Calculated properties

transition-state theory on rev-vdW-DF2//r2SCAN+rVV10 predicts that HfCl4 adsorbed on a full inhibitor layer of hexafluoroacetylacetone (enol) (bound by Hhfac → C5HO2F6* + ½ H2; 2.0 per nm²) on clean (110) surface of tungsten (1.48 nm² cell, gas at 10 Pa) (remark: not checked against measurements; with estimated vibrations) has a log10 of the equilibrium fractional coverage by the intact molecule at 250 °C, ignoring reactions of -10.2. r2SCAN predicts that polar orthorhombic (Pca2_1) HfO2, Y on 12.5% of cation sites, Si on 6.25% of cation sites, compensating O vacancies on 3.12% of O sites (stress-free, one quasi-random Hf26Y4Si2O62 cell) (remark: not checked against measurements; the polar phase is strongly distorted) has an a-axis lattice constant of 5.300 Å, a b of 5.073 Å and a c lattice parameter of 5.114 Å. DD-r2SCAN gives P_O in m-HfO2 (on the O site with 3 Hf neighbours at a mean 2.08 Å, net spin 0 μB at charge +5 and 1 μB at charge +4, in a metastable form at charge +4) (remark: it has rearranged away from the named sites; one charge is never the lowest (negative U); such values missed their lab check) a vertical PL energy, conduction band electron captured by the defect at q = +5 of 1.69 eV and a vertical defect-to-conduction-band transition energy, initial charge +4 of 5.73 eV. r2SCAN predicts that Sc_Ti in α-Ti (remark: the same calculation in PBEsol missed its lab check) has a P_min, lowest principal value of the elastic dipole tensor Pij (P > 0 for expansion) of 3.3 eV, a second-largest principal component of the elastic dipole tensor (positive if the defect expands the lattice) of 4.5 eV and a largest principal value of the elastic dipole tensor (positive for lattice expansion) of 4.5 eV. ωB97M-V//ωB97X-D3(BJ) predicts that the formation of the PtO⁺/O⁻ ion pair in electron collisions with free PtO2 molecules (remark: not checked against measurements; unsure, as CCSD(T) disagrees) has a thermodynamic energy threshold E_thr at 0 K of 12.50 eV. r2SCAN-D4//ωB97X-D3(BJ) gives the gas-phase dissociative electron attachment e⁻ + LaCl3(NHMe2) → LaCl2(NHMe2)⁻ + Cl (remark: not checked against measurements) a thermodynamic energy threshold E_thr at 0 K of 4.89 eV. harmonic transition-state theory on r2SCAN+rVV10//rev-vdW-DF2 predicts that the surface reaction N2H4(ads) → 2 NH2(ads) on Ru(0001) with 1.3 preadsorbed Cp ligands per nm² (1.59 nm² cell) (remark: the same calculation in rev-vdW-DF2 missed its lab check on clean surfaces' barriers) has a 200 °C forward rate constant, log10(k/s⁻¹) of 9.8, a 300 °C forward rate constant, log10(k/s⁻¹) of 10.3, a 400 °C forward rate constant, log10(k/s⁻¹) of 10.7 and a log10 of the reverse rate constant in s⁻¹ at 300 °C, per site at unit coverages of -7.9. HSE06+D3(BJ)//r2SCAN+rVV10 gives a single Ru adatom on β-Si3N4(10-10) with 4.5 NH2 and 4.5 NH per nm² (unreacted with the surface) (remark: the same calculation in r2SCAN+rVV10 missed its lab check; may include a change of the surface itself; rests on an intact structure that is metastable against reacting with the surface) an adatom binding energy Eb, free-atom reference (positive = bound) of 1.41 eV. HSE06 on r2SCAN geometries gives an O atom (neighbours Ga at 1.87 Å (which has 4 O), Zn at 2.13 Å (4 O), In at 2.27 Å (5 O), In at 2.53 Å (4 O); 1.94 Å from the defect) at an O vacancy (charge +1; the missing O was bonded to 2 In and 1 Zn; nearest metals In at 2.0 Å, In at 2.1 Å, Zn at 2.1 Å, Ga at 2.9 Å and Zn at 3.4 Å) in amorphous phase of InGaZnO4 (3 K/ps quench) (remark: a learned potential made the glass; this form is never the stable one in HSE06) a s-projected atomic spin population (PAW sphere) of 0.009 electrons and a p contribution to the atom's net spin in its projector augmented-wave (PAW) sphere of 0.028 electrons. r2SCAN-D4//ωB97X-D3(BJ) gives gaseous NiFCl⁺ (quartet, cation of: chlorofluoronickel) (remark: the doublet is spin-contaminated, so the true gap may differ much; a ground state's spin is unsure) a ΔEel(quartet → doublet) of 0.42 eV. r2SCAN gives Tl on Si's site in diamond cubic Si [Fd-3m] (charge -1) (remark: such values missed their lab check; one k-point can split like atoms by about 0.3 eV; the frozen core may make Si's shifts 10 to 20% too large) an initial-state Si 2p core-level binding-energy shift relative to the perfect crystal, averaged over 4 atoms 2.5 Å from the defect center of -0.68 eV and an initial-state Si 2p core-level binding-energy shift relative to the perfect crystal, averaged over 12 atoms 3.9 Å from the defect center of -0.33 eV. rev-vdW-DF2 predicts that the band of the rock of CH3 bonded to Si (the highest in wavenumber of 3 such; 3 modes per cell) at the reacting site after the step O-H* + SiMe3(NMe2) → O-SiMe3* + HNMe2 on dried amorphous SiO2, with strained, exposed Si and 1.4 free OH per nm² (1.5 nm² cell) (remark: not checked against measurements; one small patch, and a learned potential made the glass; the product may have lower forms) has an IR intensity per cell with the field normal to the surface of 69 km/mol. scalar-relativistic r2SCAN gives the Fe + Fe system (two neutral atoms in free space) (lowest electronic state found, the interaction energy over the bare nuclei's repulsion) (remark: not checked against measurements) a Coulomb screening factor for atoms 0.25 Å apart of 0.189, a Coulomb screening factor for atoms 0.3 Å apart of 0.146, a Coulomb screening factor for atoms 0.35 Å apart of 0.116, a Coulomb screening factor for atoms 0.4 Å apart of 0.0937, a Coulomb screening factor for atoms 0.45 Å apart of 0.0738 and a Coulomb screening factor for atoms 0.5 Å apart of 0.0569. binary-encounter-Bethe (BEB) theory on Hartree-Fock orbitals with an ωB97M-V threshold predicts that gaseous SiCl2(NH2) (name: amidodichlorosilicon) (remark: not checked against measurements) has a total electron-impact ionization cross section at the peak of 11.5 Å² and an E(σ_max) for electron-impact ionization of 70 eV. RPBE predicts that Cu self-diffusion along the Σ13 (320)[001] symmetric tilt grain boundary in fcc Cu (remark: the same calculation in r2SCAN missed its lab check) has an energy required to form a Cu vacancy of 0.19 eV and an energy required to form a Cu self-interstitial of 0.25 eV. vdW-DF2 predicts that Hf(OtBu)4 adsorbed on TiN(111), with a full layer of O in the places of the next N (coverage 0.68 per nm², intact) (remark: not checked against measurements; an idealized termination; a bond of the surface opens) has an energy of adsorption, negative when adsorption is favorable of -1.88 eV.